DFT results

* La5Sn2O12 (C2/m): HSE06 near-Fermi-level density of states (DOS, window half-width ≈ 0.4 eV) 0.705 states/eV per atom
* ZnLuAlSe4 (I-4): PBEsol average volume per atom 26.4 Å3/atom